| Formula | Space group | Method | Average Ag-site bond length (6 nearest neighbors) [Å] |
|---|---|---|---|
| Ag2CaSnO4 | P2/m | r2SCAN meta-GGA | 2.643 |